Computed values

At the r2SCAN+rVV10 with HSE06 band edges level, C2/m As2Te3(001) on P4/nmm LaOF(101) shows a valence offset (film less substrate) of 2.15 eV and a conduction offset (film less substrate) of -3.58 eV.
At the r2SCAN+rVV10 with HSE06 band edges level, the cubic TiN(100)/orthorhombic BeO2H2(011) interface (remark: this method failed a lab check: a barrier's change between two metals on one substrate) shows an electron barrier of 1.12 eV and a hole barrier of 6.48 eV.